DFT results

Formula	Symmetry	System	Theory	Result
Sr3NiPbO6	R-3c	F substituting for O, 1 in 24	PBEsol+DMFT	maximum PM-phase persistent d-shell moment 1.864 μB; max. d-shell μ_inst 1.903 μB
niobium titanium molybdenum carbide (Nb2TiMoC4)	I-4m2	(100) surface plane, 11.0 Å thin film	r2SCAN+D3(BJ)-ATM	work function φ 3.74 eV
Y2RuFe3	P63/mmc	-	PBEsol	aggregate shear-wave velocity VS 2.329 km/s; ΘD (elastic) 311.6 K
B4PAs2Sb	Cm	-	PBEsol	cell volume per atom 14.0 Å³/atom